Simulation summary

Within DFT-r2SCAN, Pt$_2$ZrScSr (I$\bar{4}$m2, #119) is found to have a L* (CIELAB colour) of 74, a CIELAB a* (+ red, − green) of -5, a colour coordinate b* of 10 and a chroma C* of 12.

Within r2SCAN+rVV10, VOF$_3$ (Pc, #7) is found to have an effective mass of holes at 15° to the bc-plane normal of 7.0 m_e and a hole effective mass at 15° from the c axis of 14 m_e.

Sn$_2$Ni$_2$Mg$_3$ (R$\bar{3}$m, #166) was studied in DFT-r2SCAN, where its average Bader volume of Mg equals 6.6 Å^3, its average Bader volume of Ni equals 23.4 Å^3 and its average Bader volume of Sn equals 28.7 Å^3.

InMnNaF$_6$ (P4$_2$nm, #102) was studied in r2SCAN+U, where its atomic volume equals 13.8 Å³/atom.

BaNi5Sb2 (Immm) was studied in DFT-r2SCAN, where its zz component of the Ba electric-field-gradient tensor in its principal axis system equals -4.40 ×10²¹ V/m², its EFG asymmetry (Ba) equals 0.16, its magnitude of the Ba quadrupole coupling constant equals 25.1 MHz, its highest Ba NQR frequency equals 12.6 MHz, its zz component of the Sb electric-field-gradient tensor in its principal axis system equals -12.8 ×10²¹ V/m² and its EFG asymmetry (Sb) equals 0.30.

Pt$_4$Pd$_5$Rh (C2/m, #12) was studied in DFT-r2SCAN, where its Rh 4d partial density of states at the Fermi level per eV per Rh atom equals 1.55, its Pd 4d partial density of states at the Fermi level per eV per Pd atom equals 1.20 and its Pt 5d partial density of states at the Fermi level per eV per Pt atom equals 1.32.

Within DFT-r2SCAN, Zn$_4$B$_6$O$_{12}$S (I$\bar{4}$3m, #217) is found to have a bulk modulus divided by modulus of rigidity of 2.11, a longitudinal sound velocity of 8.70 km s⁻¹, a transverse wave speed c$_T$ of 4.69 km s⁻¹, a Debye-averaged speed of sound of 5.23 km s⁻¹, a T$_{Debye}$ of 733 K and a κ$_{ph}$,min of 2.2 W/(m·K).

Within r2SCAN+U, Cr2Ti6O15 (P-1) is found to have an electron effective mass at 9° from the b axis of 0.89 m_e and a conduction-band effective mass at 9° from the a axis of 4.5 m_e.

Within DFT-r2SCAN, Sn$_2$InLa$_3$ (Pnma, #62) is found to have a magnetic moment per atom of 0.00 Bohr magnetons per atom.

Bi$_2$InPt$_2$ (P2$_1$/m, #11) was studied in DFT-r2SCAN, where its elastic stiffness constant C$_{46}$ equals 2.1 GPa.

Within DFT-HSE06, C$_{16}$H$_{12}$ (P2$_1$/c, #14) is found to have a computed direct gap E$_g$^dir of 3.51 eV and a computed fundamental gap including spin–orbit effects of 3.42 eV.

InIr$_5$Ca$_2$B$_2$ (P4/mbm, #127) was studied in DFT-r2SCAN, where its ΔH$_f$ equals -0.53 eV per atom.

Within GW (G0W0 from r2SCAN), Ba3Mn2O8 (R-3m) is found to have a computed band gap E$_g$ of 3.35 eV.

Within DFT-r2SCAN, WBi$_6$O$_{12}$ (R$\bar{3}$, #148) is found to have an E_above_hull of 13 meV per atom, an energy of cohesion of 4.47 eV per atom, a volumetric mass density of 9.19 g cm⁻³ and a heat of formation with spin-orbit effects included of -1.389 eV per atom.

NbIrGa (P-62m) was studied in DFT-r2SCAN, where its mean imaginary dielectric constant ε₂ due to interband transitions at wavelengths of 800 to 2500 nm equals 20.

InPtSc (Pnma, #62) was studied in DFT-r2SCAN, where its In 5p orbital occupancy per atom equals 2.4 and its occupied In 5p band centre relative to E$_F$ equals -3.26 eV.